First-principles data

## Al3GaAs4 (P-43m, #215)
LDA results
ΔE_f: -0.43 eV/atom

## WMoSi2C4 (P3m1, #156)
r2SCAN+SOC results
remark: doubtful: it includes the strain energy of another functional's geometry
ΔE_f: 0.13 eV/atom

## SrCa3Mg4 (P4/mmm, #123)
LAK results
ΔE_f: -0.05 eV/atom

## AgBC4P2N2 (Cmm2, #35)
r²SCAN results
ΔE_f: 0.56 eV/atom

## CsH2I (Pmmn)
r2SCAN+rVV10 results
ΔE_f: -0.97 eV/atom

## YRhZn2Cd2 (Imm2, #44)
PET-OMat-S (machine-learned potential) results
ΔE_f: -0.28 eV/atom

## HfTiSSe3 (Pm, #6), 2D slab, 1 layer thick
rVV10 results
ΔE_f: -1.16 eV/atom

## In2Ga2Se5Te (Cm, #8)
r2SCAN+D3(BJ) results
ΔE_f: -0.58 eV/atom

## LaPSe (Pnma)
r²SCAN results
ΔE_f: -1.79 eV/atom

## InAlBAs3 (Pm, #6)
PBEsol results
ΔE_f: 0.00 eV/atom

## CaAuInGa (C2/m, #12)
HSE06 results
remark: doubtful: it includes the strain energy of another functional's geometry
ΔE_f: -0.58 eV/atom

## CaPt2GaSi (P4/nmm)
r²SCAN results
ΔE_f: -1.01 eV/atom

## Ta2Mo3S5Se5 (Cm, #8)
rev-vdW-DF2 results
remark: doubtful: it includes the strain energy of another functional's geometry
ΔE_f: -0.94 eV/atom

## CoPt5 (P-62m, #189)
HSE06 results
remark: doubtful: it includes the strain energy of another functional's geometry
ΔE_f: -0.12 eV/atom

## Se3S5 (P1, #1)
r2SCAN+D3(BJ) results
ΔE_f: 0.03 eV/atom

## Co3PtAl4 (Im-3m)
r²SCAN results
ΔE_f: -0.67 eV/atom

## Sr5Ca2 (C2/c, #15)
SOGGA results
remark: doubtful: it includes the strain energy of another functional's geometry
ΔE_f: 0.02 eV/atom

## BeNaAgSiSe4 (I-4, #82)
HSE06 results
ΔE_f: -0.71 eV/atom

## Ga6N3PAs2 (P31m, #157)
r²SCAN results
ΔE_f: -0.22 eV/atom

## Al5P2As2Sb (R3m, #160)
revTPSS results
remark: doubtful: it includes the strain energy of another functional's geometry
ΔE_f: -0.39 eV/atom

## Mg2ZnHgSe4 (Cm, #8)
HSE06 results
ΔE_f: -0.99 eV/atom

## Co2Ni2GeSi3 (Fmm2, #42)
BEEF-vdW results
remark: doubtful: it includes the strain energy of another functional's geometry
ΔE_f: -0.31 eV/atom

## Ag2SnSe2Te (Cmc21, #36)
PBEsol results
ΔE_f: -0.14 eV/atom

## Y5IrRhO12 (C2)
SevenNet-0 (machine-learned potential) results
ΔE_f: -2.65 eV/atom

## InGa6P7 (R3, #146)
LDA results
remark: doubtful: it includes the strain energy of another functional's geometry
ΔE_f: -0.36 eV/atom

## SrMgPdSi2 (I-4m2, #119)
SevenNet-0 (machine-learned potential) results
ΔE_f: -0.57 eV/atom

## SnGeCSi5 (P222, #16)
LDA results
ΔE_f: 0.30 eV/atom

## Ga2TeS (P63mc, #186)
SCAN+rVV10 results
remark: doubtful: it includes the strain energy of another functional's geometry
ΔE_f: -0.47 eV/atom

## Zr6TeSe5 (P-62m, #189)
PBEsol results
ΔE_f: -1.31 eV/atom

## MgPb2SnSe2S2 (P21/m, #11)
r²SCAN results
remark: doubtful: it includes the strain energy of another functional's geometry
ΔE_f: -0.79 eV/atom

## SrCo2GeN (Cmcm, #63)
PBEsol results
ΔE_f: -0.52 eV/atom

## Ga3PSb2 (P3m1, #156)
r²SCAN results
remark: doubtful: it includes the strain energy of another functional's geometry
ΔE_f: -0.25 eV/atom